| Formula | Space group | System | Theory | Result |
|---|---|---|---|---|
| CSe | Pnma | at 1 GPa | r2SCAN+D3(BJ) | electron band mass 0.90 m₀ |
| Ti2Cu3 | P4/nmm | biaxially strained by +2.4% in the (001) plane | HSE06 | D(E) averaged from about 0.2 eV below to about 0.2 eV above EF 0.300 states/eV per atom; spin polarization near the Fermi level -3.16 %; highest spin magnetic moment among all atomic sites 0.447 μ_B; elastic strain energy 10.60 meV per atom; avg. in-plane stress (+ = tension) 5.035 GPa |
| Al4BAs5 | I-4m2 | - | PET-OMAD-S (machine-learned potential) | bulk elastic modulus 76 GPa |
| Hf2SnS4Se2 | P3m1 | - | OFR2 | calculated minimum direct band gap 1.487 eV |